Calculated properties

formula, space group, functional, remark, computed bandgap [eV]
CaPH, "P2₁/m, No. 11", r²SCAN, -, 0.84
C₆H₅CuOS, "P2₁2₁2₁, No. 19", r²SCAN+rVV10, -, 1.43
Ca8BiAs5, I-4, HSE06, -, 0.00
HfPoSe₄, "P2/m, No. 10", HSE06, -, 1.70
Y2NpO6, Immm, r²SCAN+U, -, 1.13
Cr(BF4)2, C2/m, r²SCAN+U+rVV10, -, 2.23
BaSc₄Si₅O₁₇, "P2₁/m, No. 11", HSE06, -, 6.44
CaAgP, "Pnma, No. 62", HSE06, -, 0.88
SmVO4, I41/a, HSE06, 4f levels left out, 4.50
BiCmI₆, "C2, No. 5", HSE06, -, 3.41
CrMoF₅, "P2₁/c, No. 14", HSE06, -, 3.96
Ta₆PtSb, "Pm3̄, No. 200", r²SCAN, -, 0.00
Rh₂CoSb, "I4/mmm, No. 139", r²SCAN, -, 0.00
Y₂Ru₂CP₂, "C2/m, No. 12", HSE06, -, 0.00
LaAcO2Te, I4mm, HSE06, -, 2.88
(AsCl₄)(AsF₆), "P4/n, No. 85", HSE06, -, 4.87
CsTlCuF₆, "Imma, No. 74", HSE06, -, 3.14
K₂SrV₃F₁₂, "C2/m, No. 12", HSE06, -, 0.93
C₅H₆N₂O₂, "Ibam, No. 72", r²SCAN+rVV10, -, 3.64
ZrTiMoO₆, "Pc, No. 7", HSE06, -, 1.34
C₁₄H₁₃NO₅, "P1̄, No. 2", HSE06, -, 3.65
Rb₃Re₂OBr₁₀, "I4/mmm, No. 139", HSE06, -, 1.07
lithium scandium bromide, "C2, No. 5", HSE06, -, 4.53
V3Si2O8, Pc, HSE06, -, 1.70